Calculations on an O atom (in C2H5O3Zn; bonded to O and C) of the adsorbed product of the step O-ZnEt* + O3 → O-Zn(CH2CH2-OOOH)* (earlier: ZnEt2 binds at O-H and loses Et as C2H6) on hydroxylated wurtzite ZnO(0001), with 5.6 bridging OH per nm² (coverage 0.92 per nm²) with r²SCAN ΔSCF on r²SCAN+rVV10 geometries (remark: its lab check passed, but had no case like this; the slab has an unscreened polarization field; the product may have lower forms; less sure, as electrons probably drifted into a level that the hole pulls down) yield a final-state (screening) part of the O 1s shift (relative to the substrate's own line) of 0.75 eV.